Simulation summary

HSE06@PBE run on GeSi2N4 (space group Pm), -1.6% uniaxial strain along [001] finished: calculated direct gap E_g,dir = 5.433 eV
DFT-PBE run on AlInB2Sb4 (space group P-4m2), -2% biaxial strain in the (110) plane finished: lattice strain Δd/d_0 of the (110) planes = 1.900 %